Computed values

Compound, Case, Theory, Remark, Result
CH_ads + O_ads → OH_ads + C_ads on the (110) surface of molybdenum, -, r²SCAN+rVV10//rev-vdW-DF2, not checked against measurements, reaction energy with each species adsorbed separately 1.14 eV
adsorbate-free Ru(0001), "O atom (in C4CrO4; bonded to C; one of 2 alike) of reacted Cr(CO)6 (split into C4CrO4 (on Ru) and 2 × CO (on Ru)), adsorption density 0.99 nm⁻²", r²SCAN on r²SCAN+rVV10 geometries, "other products may be lower; a charge-transfer final state, so the main line may lie higher", Bader charge of O with the core hole (hole charge included) -0.72 e; adsorbate's uptake of Bader electrons in response to core ionisation (overstates the charge transfer) 0.91